Calculated properties

Within PET-OMat-S (machine-learned potential), ordered AlAs0.5Sb0.5 in R3m is found to have an atomic volume of 26.8 A^3/atom.
Within AM05, the (11-20) surface plane of Cd3S3Se2Zn2 in R3m (8.1 Å thick layer) is found to have a CBM depth below vacuum of 3.92 eV.
Within DFT (PBE), In2Ga2AlAs5 (indium gallium aluminum arsenide) in Cm is found to have a density of 4.944 g/cm3, a mean nearest-neighbour distance of 2.519 Å, a length of lattice vector a of 13.88 Å, a cell length b of 4.183 Å, a cell length c of 10.24 Å and a conventional-cell β of 119.5 degrees.
Within RPBE, the (010) surface plane of cotunnite-type F2Pb (5.8 Å thick layer) is found to have an IP of 5.95 eV.